Compound, Space group, Theory, B0 [GPa]
LiNaS, #129, r²SCAN+rVV10, 39
CuYS2, #14, r²SCAN, 87